Calculated properties

Ge5TeY8 (I-4), Ni replacing Ge (Ni_Ge) (site 1 of 2), substituted fraction x = 1/10 by r²SCAN → substitutional energy 1.85 eV
AuInPd2 (P4/mmm), neutral interstitial H (H_i), pure-element reservoirs, 32-atom supercell by r2SCAN+SOC (remark: doubtful: it includes the strain energy of another functional's geometry) → defect formation energy 0.36 eV
IScTe (P3m1), two-dimensional (2D) nanosheet, number of layers: 1 by r2SCAN+D3(BJ) (remark: doubtful) → ionization potential 5.33 eV
ordered Sc0.625In0.375N (P4mm) by DD-r2SCANH → calculated largest gap near EF 1.265 eV, calculated E_LUMO − E_HOMO 1.265 eV
Au8InSn2(001) surface (C2/m), 19.3-Å-thick slab by optPBE-vdW (remark: doubtful: the cells may differ in a second way, such as a distortion that only some of them made, so their differences needn't come from the stated change) → work function φ 4.66 eV
NTa2Zr(100) surface (P4/nmm), 9.9-Å-thick slab by r2SCAN+SOC → work function φ 3.54 eV
m-O2Zr, Sb replacing Zr (Sb_Zr), substituted fraction x = 1/16 by r2SCAN+D3(BJ)-ATM → net spin magnetisation per cell 1 Bohr magnetons, maximum local spin moment 0.191 Bohr magnetons
In5P3Sb2 (C2), neutral P-on-Sb antisite, 40-atom cell by GGA-PBEsol → calculated E_LUMO − E_HOMO 0.025 eV